We ran ωB97M-V//PBE0-D3(BJ) on the gas-phase reaction GeMe3(vinyl) → GeMe3 + vinyl (remark: not checked against measurements) and found that its reaction enthalpy for bond cleavage at 298 K is 368.3 kJ mol⁻¹, its ΔG (298 K, 1 bar) is 316 kJ mol⁻¹, its ΔG (500 K, 1 bar) is 280 kJ mol⁻¹ and its ΔG (700 K, 1 bar) is 244 kJ mol⁻¹.
We ran ωB97M-V//PBE0-D3(BJ) on the gas-phase reaction AlH2(OtBu) → AlH2 + OtBu (remark: not checked against measurements) and found that its reaction enthalpy for bond cleavage at 298 K is 493.2 kJ mol⁻¹, its ΔG (298 K, 1 bar) is 445 kJ mol⁻¹, its ΔG (500 K, 1 bar) is 411 kJ mol⁻¹ and its ΔG (700 K, 1 bar) is 377 kJ mol⁻¹.